First-principles data

According to transition-state theory on r2SCAN+rVV10, the reaction Ru(PhEt)(Et-chd) → C16H21Ru* + H* (by C-H scission; Ru(PhEt)(Et-chd) = (1-ethyl-1,4-cyclohexadiene)(ethylbenzene)ruthenium) on TiN(111), with a full layer of O in the places of the next N, and H on one O in three (0.93 nm² cell, gas at 10 Pa) (remark: this method missed its lab check on sticking probabilities; crowded by its periodic images; the product can fall back, so it assumes a further step that takes 1 s; with estimated vibrations) has a base-10 logarithm of the per-site net rate in s⁻¹ at 150 °C, assuming no competing reactions of -33.0, a base-10 logarithm of the per-site net rate in s⁻¹ at 250 °C, assuming no competing reactions of -29.1, a base-10 logarithm of the per-site net rate in s⁻¹ at 350 °C, assuming no competing reactions of -27.2 and a base-10 logarithm of the per-site net rate in s⁻¹ at 450 °C, assuming no competing reactions of -25.8. At the transition-state theory on r2SCAN+rVV10 level, the reaction O-[C3H9Si]* + NiCp2 → O-Ni(C5H5)* + [C3H9Si]C5H5 (NiCp2 = bis(cyclopentadienyl)nickel) at a full inhibitor layer of (dimethylamino)trimethylsilane (bound by SiMe3(NMe2) + H* → SiC3H9* + C2H7N; 0.7 per nm²) on methylated a-SiO₂ (SiOCH model) with 2.8 Si-CH₃ and 1.4 OH per nm² (A = 1.45 nm², P = 10 Pa) (remark: not checked against measurements; an unconfirmed saddle; its electronic state is in doubt; one patch of a glass that a learned potential made; the separated products may be too high; the slab may have a lower form; with estimated vibrations) shows a base-10 logarithm of the per-site net rate in s⁻¹ at 150 °C, assuming no competing reactions of -26.8, a base-10 logarithm of the per-site net rate in s⁻¹ at 250 °C, assuming no competing reactions of -21.7 and a base-10 logarithm of the per-site net rate in s⁻¹ at 350 °C, assuming no competing reactions of -18.2. At the transition-state theory on optB88-vdW//r2SCAN+rVV10 level, the reaction [C4H9S]* + AlEt3 → Et* + [C4H9S]AlEt2 (AlEt3 = triethylaluminium) at a full inhibitor layer of butanethiol (bound by BuSH → C4H9S* + ½ H2; 6.1 per nm²) on clean W(110) (A = 1.48 nm², P = 10 Pa) (remark: not checked against measurements; an inhibitor lifts off the surface, over an unknown barrier; from a constrained structure, not a true saddle; with estimated vibrations) shows a decadic logarithm of the rate coefficient in s⁻¹ for reaction out of the adsorbed state at 250 °C of -32.2. At the transition-state theory on r2SCAN+rVV10 level, the reaction Al(iBu)3 → Al(iBu)2* + iBu* (Al(iBu)3 = triisobutylaluminium) on clean Cu(111) (A = 1.48 nm², P = 10 Pa) (remark: this method missed its lab check on sticking probabilities) shows a log10(ν / s⁻¹) of the reaction out of the adsorbed state at 250 °C of 12.3 and a decadic logarithm of the rate coefficient in s⁻¹ for reaction out of the adsorbed state at 250 °C of 10.4. According to transition-state theory on r2SCAN+rVV10, the reaction HfCp(NMe2)3 → C11H22HfN3* + H* (by C-H scission; HfCp(NMe2)3 = (cyclopentadienyl)tris(dimethylamido)hafnium) at a full inhibitor layer of 1-octanethiol (bound by OctSH → C8H17S* + ½ H2; 5.7 per nm²) on clean Ru(0001) (A = 1.57 nm², P = 10 Pa) (remark: not checked against measurements; from a constrained structure, not a true saddle; the inhibitors move aside, over an unknown barrier; with estimated vibrations) has an Arrhenius activation energy referenced to the adsorbed state at 250 °C of 7.25 eV, a log10(ν / s⁻¹) of the reaction out of the adsorbed state at 250 °C of 8.4, a decadic logarithm of the rate coefficient in s⁻¹ for reaction out of the adsorbed state at 250 °C of -61.4 and a log10 of the reaction probability at 250 °C of -76.6. According to optB88-vdW//r2SCAN+rVV10, the reaction O-H* + HfCl4 → O-HfCl3* + HCl at a full inhibitor layer of (dimethylamino)trimethylsilane (bound by SiMe3(NMe2) + H* → SiC3H9* + C2H7N; 3.1 per nm²) on hydroxylated monoclinic HfO2(-111), with 2.3 terminal OH and 2.3 bridging OH per nm² (1.31 nm² cell) (remark: not checked against measurements; other bonds change too) has a reaction energy from the separated reactants to the separated products of 0.56 eV. According to rev-vdW-DF2//r2SCAN+rVV10, the reaction Hf(OtBu)4 → Hf(OtBu)3* + OtBu* (opening one of the surface's Si-N bonds; Hf(OtBu)4 = tetrakis(tert-butoxo)hafnium) on amorphous Si₃N₄ functionalized with fluorine at 4.3 atoms/nm² and NH at 4.3 groups/nm² (surface cell area 1.16 nm²) (remark: r2SCAN+rVV10 missed its lab check on barriers; a higher saddle may lie on the way; crowded by its periodic images; its edge-sharing tetrahedra may be unusually reactive; one patch of a glass that a learned potential made; the slab has a lower form) has a reaction barrier from the adsorbed state of 0.65 eV and an apparent barrier (transition state vs. separated reactants) of -0.44 eV. At the ωB97M-V//r2SCAN+rVV10 level, the reaction C8H11O2Si* + H* → C6H6 + C2H6O2Si* at a full inhibitor layer of trimethoxy(phenyl)silane (bound by SiPh(OMe)3 + H* → SiC8H11O2* + CH4O; 1.8 per nm²) on amorphous Al2O3 with 7.2 OH per nm² (1.11 nm² cell) (remark: r2SCAN+rVV10 missed its lab check on layers' densities and losses; one patch of a glass that a learned potential made; the slab has a lower form) shows an activation energy of 1.44 eV and a reaction energy with products at infinite separation of 1.38 eV. At the rev-vdW-DF2//r2SCAN+rVV10 level, the reaction [C2H5O]* + Ru(tmm)(CO)3 → [C2H5O]Ru(tmm)(CO)2* + CO (Ru(tmm)(CO)3 = tricarbonyl(trimethylenemethane)ruthenium) at a full inhibitor layer of ethanol (bound by EtOH + OH* → C2H5O* + H2O; 4.5 per nm²) on m-ZrO₂(1̄11) hydroxylated with 4.5 bridging OH nm⁻² (surface cell area 1.33 nm²) (remark: not checked against measurements) shows an adsorbed-product state energy with respect to the isolated reactants of 1.62 eV and a reaction energy from the separated reactants to the separated products of 1.63 eV.